Relaxed structures from a DFT study of interstitial F at the As core of the perfect 60° dislocation in GaAs (F-43m)

They can include metastable forms and reference structures, such as a clean host or a free molecule. Learned potentials proposed many of the starting structures, and made any amorphous part.

The defect in the dipole's cell (As288FGa288, charge -1), relaxed in r2SCAN:
577
Lattice="18.9511 -19.7375 -0.8986 22.6495 19.7375 0.508 0 0 16.0337" pbc="T T T"
As 24.827 -0.435 -0.225
As 23.02 -3.712 0.014
Ga 18.341 -2.883 -0.003
Ga 25.324 -2.872 0.016
Ga 23.186 -6.176 0.141
As 16.105 -3.758 0.087
As 20.631 -16.864 0.208
Ga 23.012 -16.036 0.204
As 23.192 -13.567 0.234
Ga 25.562 -12.776 0.249
As 25.61 -10.281 0.229
Ga 20.934 -9.457 0.221
As 20.879 -6.997 0.162
As 27.962 -6.923 0.206
Ga 16.273 -6.196 0.222
As 30.337 -3.434 0.19
Ga 16.121 -16.037 0.267
As 16.278 -13.583 0.326
Ga 18.584 -12.744 0.264
As 18.628 -10.289 0.265
Ga 27.957 -9.446 0.269
Ga 30.303 -5.993 0.272
Ga 14.074 -9.48 0.384
As 14.017 -7.06 0.388
Ga 11.642 -3.02 0.415
As 11.127 -0.651 0.399
As 11.789 -10.288 0.511
Ga 32.874 -2.738 0.494
Ga 9.476 -6.37 0.621
As 7.163 -7.052 0.724
As 9.468 -3.992 0.745
As 40.419 -0.437 0.663
As 33.5 -0.317 0.738
Ga 35.91 0.446 0.694
As 36.459 2.868 0.838
Ga 5.16 -2.862 0.875
Ga 1.19 0.439 1.046
Ga 32.14 3.972 1.008
Ga 34.448 7.045 0.96
As 5.682 -0.453 1.068
Ga 8.078 0.383 1.059
As 8.836 2.719 1.117
As 29.905 3.111 1.144
As 32.135 6.36 1.06
As 11.307 6.086 1.245
Ga 27.565 7.075 1.241
Ga 29.816 10.281 1.164
Ga 11.913 3.642 1.295
F 13.756 4.381 1.303
Ga 13.69 6.889 1.317
As 13.673 9.448 1.272
As 27.525 9.494 1.257
Ga 16.002 10.283 1.347
Ga 25.33 13.586 1.34
Ga 25.449 3.742 1.414
As 18.405 6.149 1.408
As 25.318 6.187 1.354
Ga 20.706 6.978 1.404
As 20.673 9.443 1.376
Ga 22.975 10.279 1.351
As 23.028 12.736 1.38
As 16.07 12.77 1.353
Ga 18.428 13.562 1.396
As 25.496 16.036 1.419
As 14.456 -0.543 1.549
As 16.295 2.811 1.474
As 23.217 2.859 1.507
Ga 18.57 3.674 1.5
As 18.62 16.025 1.458
Ga 20.994 16.865 1.466
Ga 16.696 0.382 1.678
Ga 23.622 0.42 1.735
As 21.368 -0.444 1.754
As 28.276 -0.358 1.774
As 19.524 -3.721 2.026
Ga 21.798 -2.884 1.988
As 26.607 -3.659 2.065
Ga 14.934 -2.924 2.07
Ga 28.95 -2.771 2.122
Ga 30.269 0.905 2.067
Ga 19.53 -16.026 2.222
Ga 22.044 -12.741 2.237
As 22.098 -10.274 2.227
Ga 24.43 -9.46 2.223
As 17.426 -7.017 2.226
As 24.393 -6.982 2.161
Ga 19.704 -6.174 2.158
Ga 26.72 -6.14 2.186
As 17.194 -16.885 2.259
As 19.711 -13.568 2.261
Ga 15.185 -12.73 2.344
As 29.121 -10.315 2.296
Ga 17.489 -9.462 2.274
As 31.477 -6.885 2.308
As 15.204 -10.296 2.374
Ga 12.874 -6.264 2.41
As 12.752 -3.855 2.397
Ga 10.643 -9.52 2.538
Ga 33.854 -6.121 2.452
As 34.013 -3.635 2.506
As 10.617 -7.124 2.597
Ga 36.449 -2.862 2.569
As 36.965 -0.431 2.687
Ga 39.347 0.42 2.677
Ga 6.076 -6.207 2.753
Ga 8.46 -3.087 2.79
Ga 32.57 0.733 2.787
As 6.158 -3.778 2.852
Ga 35.463 3.79 2.862
As 35.543 6.212 2.943
As 2.258 -0.419 3.046
As 33.173 3.087 2.981
As 9.043 -0.722 3.068
Ga 4.635 0.433 3.072
As 5.178 2.856 3.11
Ga 7.64 3.576 3.069
Ga 31 7.117 3.088
As 30.968 9.517 3.145
Ga 28.763 3.905 3.165
As 7.754 6.086 3.157
As 28.722 6.312 3.227
Ga 10.124 6.891 3.239
Ga 12.498 10.317 3.246
As 24.116 9.456 3.348
Ga 26.396 10.306 3.278
As 26.427 12.741 3.327
As 12.722 2.648 3.433
As 26.602 2.914 3.424
Ga 15.002 3.655 3.414
As 14.917 6.155 3.384
As 21.888 6.159 3.412
Ga 17.229 6.98 3.413
Ga 24.164 7.007 3.361
As 17.191 9.457 3.359
Ga 19.515 10.27 3.38
As 19.576 12.735 3.398
Ga 21.903 13.566 3.394
Ga 24.429 16.888 3.44
Ga 13.167 0.193 3.459
As 19.783 2.857 3.533
Ga 22.05 3.702 3.5
As 22.094 16.023 3.46
As 17.91 -0.455 3.731
Ga 20.165 0.41 3.719
Ga 27.045 0.498 3.726
As 24.827 -0.435 3.783
As 23.02 -3.712 4.022
Ga 18.341 -2.884 4.011
Ga 25.324 -2.872 4.024
Ga 23.186 -6.176 4.149
As 16.104 -3.757 4.092
As 20.631 -16.864 4.22
Ga 23.011 -16.033 4.213
As 23.188 -13.565 4.243
As 25.612 -10.284 4.236
Ga 20.933 -9.457 4.229
As 20.879 -6.996 4.171
As 27.96 -6.92 4.216
Ga 16.272 -6.195 4.229
As 30.337 -3.434 4.198
Ga 16.12 -16.036 4.277
As 16.278 -13.583 4.334
Ga 25.558 -12.781 4.25
Ga 18.583 -12.743 4.273
As 18.628 -10.288 4.274
Ga 27.957 -9.441 4.278
Ga 30.302 -5.992 4.28
Ga 14.074 -9.48 4.393
As 14.016 -7.06 4.397
Ga 11.638 -3.028 4.422
As 11.127 -0.66 4.386
As 11.789 -10.288 4.519
Ga 32.874 -2.738 4.503
Ga 9.474 -6.372 4.628
As 7.162 -7.053 4.733
As 40.418 -0.439 4.673
As 33.499 -0.316 4.747
Ga 35.91 0.446 4.703
As 9.464 -3.993 4.75
As 36.458 2.868 4.846
Ga 5.171 -2.857 4.881
Ga 32.14 3.972 5.016
Ga 34.448 7.045 4.968
As 5.708 -0.443 5.074
Ga 8.144 0.326 5.062
Ga 1.189 0.438 5.056
As 8.803 2.744 5.127
As 32.135 6.36 5.068
As 29.905 3.111 5.151
Ga 27.565 7.075 5.249
Ga 29.816 10.28 5.172
Ga 11.336 3.432 5.302
As 11.327 5.993 5.251
Ga 13.669 6.929 5.34
As 13.658 9.452 5.283
As 27.525 9.494 5.266
Ga 25.333 13.588 5.348
Ga 25.451 3.742 5.424
As 18.425 6.149 5.423
As 25.318 6.187 5.362
Ga 20.723 6.981 5.416
As 20.675 9.444 5.384
Ga 16.005 10.27 5.355
Ga 22.976 10.281 5.36
As 23.03 12.738 5.389
As 16.064 12.761 5.362
Ga 18.424 13.556 5.405
As 25.503 16.039 5.427
As 16.282 2.831 5.48
As 23.221 2.858 5.519
Ga 18.571 3.679 5.517
As 18.618 16.021 5.467
Ga 20.992 16.862 5.475
As 14.465 -0.553 5.573
Ga 16.692 0.393 5.688
Ga 23.625 0.419 5.745
As 21.371 -0.445 5.764
As 28.276 -0.357 5.782
As 19.525 -3.722 6.036
Ga 21.8 -2.885 5.997
As 26.607 -3.658 6.073
Ga 14.94 -2.936 6.084
Ga 28.95 -2.771 6.13
Ga 30.269 0.905 6.075
Ga 19.529 -16.026 6.231
Ga 22.043 -12.739 6.247
As 22.097 -10.273 6.235
Ga 24.43 -9.461 6.229
As 17.425 -7.016 6.234
As 24.393 -6.982 6.169
Ga 19.704 -6.175 6.167
Ga 26.719 -6.139 6.195
As 17.193 -16.885 6.268
As 19.71 -13.567 6.27
As 29.122 -10.323 6.299
Ga 17.488 -9.461 6.282
As 31.476 -6.885 6.316
Ga 15.184 -12.729 6.353
As 15.203 -10.295 6.382
Ga 12.874 -6.265 6.419
As 12.753 -3.855 6.404
Ga 10.644 -9.52 6.547
Ga 33.853 -6.123 6.461
As 34.012 -3.637 6.514
As 10.617 -7.123 6.605
Ga 36.448 -2.863 6.578
As 36.964 -0.432 6.696
Ga 39.346 0.419 6.686
Ga 6.077 -6.206 6.762
Ga 8.463 -3.095 6.799
Ga 32.569 0.733 6.795
As 6.159 -3.776 6.862
Ga 35.462 3.791 6.87
As 33.171 3.088 6.989
As 35.542 6.213 6.951
As 9.048 -0.729 7.098
As 2.267 -0.418 7.052
Ga 4.65 0.432 7.077
As 5.198 2.86 7.111
Ga 7.652 3.61 7.134
Ga 31.001 7.118 7.096
Ga 28.766 3.905 7.174
As 7.764 6.105 7.165
As 28.723 6.312 7.235
Ga 10.148 6.879 7.233
As 30.969 9.518 7.154
As 12.677 2.704 7.331
Ga 12.49 10.319 7.265
Ga 26.397 10.306 7.287
As 26.428 12.741 7.336
Ga 13.153 0.234 7.444
As 26.605 2.914 7.433
Ga 15.008 3.625 7.434
As 14.886 6.115 7.366
As 21.894 6.158 7.425
Ga 17.212 6.961 7.406
Ga 24.169 7.007 7.372
As 17.182 9.441 7.369
As 24.117 9.456 7.356
Ga 19.51 10.261 7.388
As 19.572 12.728 7.406
Ga 21.901 13.563 7.402
Ga 24.432 16.887 7.447
As 19.784 2.854 7.543
Ga 22.052 3.701 7.509
As 22.096 16.021 7.468
As 17.91 -0.452 7.738
Ga 20.168 0.407 7.729
Ga 27.047 0.497 7.735
As 24.829 -0.435 7.792
As 23.021 -3.713 8.031
Ga 18.343 -2.883 8.019
Ga 25.325 -2.872 8.033
As 16.107 -3.759 8.105
As 20.639 -16.863 8.224
Ga 23.022 -16.032 8.219
As 23.192 -13.564 8.249
As 25.611 -10.281 8.245
Ga 20.933 -9.456 8.237
As 20.879 -6.996 8.179
As 27.961 -6.924 8.222
Ga 16.274 -6.197 8.24
Ga 23.186 -6.177 8.157
As 30.336 -3.433 8.206
Ga 16.117 -16.036 8.283
As 16.276 -13.582 8.342
Ga 25.561 -12.774 8.264
Ga 18.582 -12.743 8.28
As 18.628 -10.288 8.281
Ga 27.958 -9.447 8.285
Ga 30.3 -5.99 8.287
Ga 14.074 -9.48 8.402
As 14.016 -7.059 8.406
Ga 11.649 -3.023 8.43
As 11.139 -0.651 8.396
As 11.789 -10.288 8.528
Ga 32.873 -2.738 8.511
Ga 9.478 -6.369 8.637
As 7.165 -7.049 8.742
As 40.422 -0.439 8.679
Ga 35.908 0.446 8.71
As 9.473 -3.988 8.761
As 33.498 -0.317 8.755
Ga 5.171 -2.857 8.892
As 36.456 2.868 8.854
Ga 32.141 3.973 9.025
Ga 34.448 7.045 8.977
As 5.706 -0.442 9.087
Ga 8.136 0.329 9.083
Ga 1.195 0.438 9.062
As 32.135 6.36 9.077
As 8.821 2.741 9.151
As 29.906 3.112 9.161
Ga 29.818 10.282 9.181
Ga 11.368 3.445 9.289
As 11.318 5.999 9.266
Ga 13.658 6.913 9.341
Ga 27.569 7.076 9.258
As 13.658 9.441 9.29
As 27.527 9.496 9.274
Ga 25.455 3.743 9.432
As 18.412 6.148 9.425
As 25.324 6.187 9.371
Ga 20.716 6.979 9.421
As 20.672 9.441 9.393
Ga 16.002 10.267 9.364
Ga 22.976 10.279 9.368
As 23.029 12.736 9.397
As 16.063 12.758 9.37
Ga 18.423 13.554 9.413
Ga 25.333 13.588 9.357
As 25.503 16.039 9.436
As 16.258 2.831 9.493
As 23.224 2.857 9.526
Ga 18.561 3.68 9.516
As 18.619 16.019 9.474
Ga 20.993 16.862 9.482
As 14.453 -0.546 9.567
Ga 16.684 0.384 9.693
As 21.373 -0.446 9.773
As 28.277 -0.357 9.791
Ga 23.626 0.418 9.754
As 19.527 -3.722 10.044
Ga 21.801 -2.886 10.005
As 26.608 -3.659 10.081
Ga 14.937 -2.931 10.09
Ga 28.95 -2.771 10.139
Ga 30.27 0.905 10.084
Ga 19.527 -16.025 10.233
As 22.097 -10.273 10.243
Ga 24.43 -9.46 10.241
As 17.428 -7.019 10.242
As 24.394 -6.982 10.177
Ga 19.705 -6.175 10.176
Ga 26.72 -6.14 10.202
As 17.192 -16.885 10.272
As 19.71 -13.567 10.275
Ga 22.042 -12.739 10.254
As 29.121 -10.321 10.309
Ga 17.49 -9.463 10.291
As 31.475 -6.883 10.321
Ga 15.185 -12.729 10.361
As 15.204 -10.296 10.39
Ga 12.876 -6.264 10.428
As 12.753 -3.853 10.416
Ga 33.853 -6.123 10.469
As 34.012 -3.636 10.521
Ga 10.644 -9.519 10.556
As 10.618 -7.122 10.615
Ga 36.448 -2.863 10.585
As 36.964 -0.432 10.702
Ga 39.346 0.419 10.691
Ga 6.077 -6.206 10.77
Ga 8.464 -3.094 10.809
Ga 32.57 0.733 10.804
As 6.16 -3.776 10.871
Ga 35.462 3.791 10.879
As 33.172 3.088 10.998
As 35.543 6.212 10.96
As 9.047 -0.728 11.112
As 2.266 -0.418 11.06
Ga 4.647 0.432 11.092
As 5.194 2.86 11.12
Ga 31.001 7.118 11.106
Ga 7.647 3.611 11.152
Ga 28.766 3.906 11.183
As 7.761 6.106 11.176
As 28.724 6.313 11.245
As 30.969 9.519 11.162
As 12.67 2.705 11.326
Ga 10.144 6.881 11.254
Ga 12.488 10.323 11.27
Ga 26.398 10.307 11.294
As 26.429 12.741 11.344
Ga 13.149 0.233 11.447
As 26.605 2.914 11.442
As 14.883 6.115 11.364
As 21.894 6.158 11.427
Ga 17.21 6.96 11.415
Ga 24.169 7.007 11.377
As 17.181 9.441 11.378
As 24.118 9.456 11.364
Ga 19.51 10.26 11.398
As 19.572 12.727 11.415
Ga 21.9 13.562 11.411
As 19.779 2.854 11.542
Ga 15.003 3.624 11.466
Ga 22.049 3.701 11.511
As 22.095 16.02 11.476
Ga 24.431 16.887 11.456
As 17.905 -0.449 11.746
Ga 20.164 0.407 11.735
Ga 27.047 0.497 11.744
As 24.83 -0.436 11.801
As 23.022 -3.713 12.04
Ga 18.342 -2.882 12.025
Ga 25.326 -2.873 12.042
As 16.109 -3.762 12.108
As 20.628 -16.864 12.228
Ga 23.005 -16.031 12.224
Ga 20.934 -9.458 12.246
As 20.88 -6.998 12.188
As 27.96 -6.92 12.23
Ga 16.275 -6.199 12.246
Ga 23.187 -6.177 12.166
As 30.337 -3.434 12.214
Ga 16.121 -16.037 12.291
As 23.187 -13.564 12.256
Ga 25.556 -12.779 12.279
Ga 18.584 -12.744 12.289
As 18.628 -10.289 12.29
As 25.611 -10.283 12.254
Ga 27.957 -9.441 12.294
Ga 30.302 -5.992 12.297
As 16.278 -13.583 12.35
Ga 14.075 -9.48 12.41
As 14.017 -7.06 12.414
Ga 11.647 -3.02 12.443
As 11.14 -0.647 12.41
As 11.79 -10.288 12.536
Ga 32.874 -2.738 12.519
Ga 9.478 -6.367 12.647
As 40.417 -0.439 12.686
Ga 35.91 0.446 12.718
As 7.165 -7.049 12.75
As 9.471 -3.986 12.773
As 33.5 -0.317 12.763
Ga 5.17 -2.857 12.901
As 36.459 2.868 12.862
Ga 32.141 3.972 13.034
Ga 34.449 7.045 12.986
As 5.705 -0.444 13.098
Ga 8.14 0.324 13.102
Ga 1.188 0.438 13.068
As 32.136 6.36 13.086
As 8.787 2.743 13.172
As 29.906 3.111 13.17
Ga 29.818 10.282 13.189
Ga 11.316 3.432 13.269
As 11.32 5.996 13.276
Ga 13.661 6.94 13.333
Ga 27.566 7.076 13.267
As 13.655 9.458 13.293
As 27.526 9.495 13.283
Ga 25.451 3.743 13.439
As 18.425 6.149 13.426
As 25.319 6.188 13.38
Ga 20.723 6.98 13.425
As 20.675 9.443 13.401
Ga 16.004 10.271 13.373
Ga 22.977 10.281 13.376
As 23.03 12.737 13.405
As 16.064 12.761 13.378
Ga 18.423 13.556 13.421
Ga 25.333 13.588 13.365
As 25.502 16.039 13.444
As 16.263 2.843 13.518
As 23.22 2.858 13.531
Ga 18.559 3.678 13.517
As 18.618 16.021 13.482
Ga 20.992 16.862 13.489
As 14.458 -0.559 13.566
Ga 16.678 0.4 13.698
As 21.37 -0.445 13.78
As 28.277 -0.358 13.8
Ga 23.624 0.419 13.761
Ga 21.8 -2.885 14.013
As 19.526 -3.723 14.05
As 26.608 -3.659 14.09
Ga 14.942 -2.938 14.094
Ga 28.951 -2.771 14.148
Ga 30.27 0.905 14.093
Ga 19.53 -16.026 14.245
Ga 24.43 -9.46 14.248
As 24.394 -6.982 14.186
Ga 19.705 -6.176 14.183
Ga 26.72 -6.14 14.212
As 17.194 -16.885 14.282
As 19.711 -13.568 14.286
Ga 22.044 -12.741 14.265
As 22.098 -10.274 14.253
As 29.12 -10.316 14.313
Ga 17.49 -9.462 14.3
As 17.427 -7.017 14.252
As 31.476 -6.884 14.33
Ga 15.185 -12.73 14.369
As 15.204 -10.296 14.399
Ga 12.875 -6.265 14.436
As 12.755 -3.854 14.425
Ga 33.854 -6.121 14.478
As 34.013 -3.635 14.53
Ga 10.643 -9.519 14.563
As 10.617 -7.123 14.623
Ga 36.448 -2.862 14.593
As 36.965 -0.431 14.711
Ga 39.347 0.42 14.701
Ga 6.075 -6.207 14.779
Ga 8.458 -3.091 14.82
Ga 32.571 0.733 14.812
As 6.156 -3.779 14.88
Ga 35.464 3.79 14.887
As 33.173 3.087 15.006
As 35.543 6.212 14.968
As 9.028 -0.729 15.141
As 2.256 -0.419 15.066
Ga 4.632 0.433 15.096
As 5.167 2.857 15.118
Ga 31 7.118 15.114
As 12.675 2.643 15.226
Ga 7.62 3.576 15.213
Ga 28.764 3.905 15.191
As 7.748 6.086 15.183
Ga 10.119 6.889 15.246
As 30.969 9.518 15.171
As 14.914 6.173 15.327
As 28.722 6.312 15.253
Ga 12.497 10.319 15.292
Ga 26.396 10.306 15.303
Ga 13.133 0.198 15.438
As 26.602 2.914 15.45
As 21.888 6.159 15.439
Ga 17.229 6.983 15.406
Ga 24.163 7.006 15.388
As 17.192 9.459 15.387
As 24.116 9.455 15.373
Ga 19.516 10.271 15.405
As 19.576 12.735 15.423
As 26.427 12.74 15.352
Ga 21.903 13.566 15.419
As 19.779 2.856 15.548
Ga 14.948 3.675 15.499
Ga 22.047 3.701 15.519
As 22.094 16.023 15.484
Ga 24.428 16.888 15.463
As 17.905 -0.455 15.746
Ga 20.161 0.409 15.741
Ga 27.045 0.497 15.751
